amorphous HfO₂ film surface with an areal OH density of 6.7/nm², tris(cyclopentadienyl)lanthanum adsorbed on a full inhibitor layer of (dimethylamino)trimethylsilane (bound by SiMe3(NMe2) + H* → SiC3H9* + C2H7N; 2.5 per nm²), 1.19 nm² periodic slab model
functional: transition-state theory on r²SCAN+rVV10
remark: not checked against measurements; one patch of a glass that a learned potential made; with estimated vibrations
Arrhenius activation energy of molecular desorption (250 °C): 1.02 eV
log10 of the prefactor of molecular desorption in s⁻¹ (250 °C): 17.6
log10 of the rate constant of molecular desorption in s⁻¹ (150 °C): 5.4
log10 of the rate constant of molecular desorption in s⁻¹ (250 °C): 7.7
log10 of the rate constant of molecular desorption in s⁻¹ (350 °C): 9.3

amorphous SiO₂ film surface with an areal OH density of 4.1/nm², bis(ethylcyclopentadienyl)ruthenium adsorbed on a full inhibitor layer of phenylphosphonic acid (bound by PhPO3H2 + OH* → PC6H6O3* + H2O; 3.4 per nm²), less one molecule per cell,, 1.45 nm² periodic slab model
functional: transition-state theory on ωB97M-V//r²SCAN+rVV10
remark: not checked against measurements; one patch of a glass that a learned potential made; the slab has a lower form; with estimated vibrations
Arrhenius activation energy of molecular desorption (250 °C): 0.77 eV
log10 of the rate constant of molecular desorption in s⁻¹ (150 °C): 9.1
log10 of the rate constant of molecular desorption in s⁻¹ (250 °C): 10.9
log10 of the rate constant of molecular desorption in s⁻¹ (350 °C): 12.0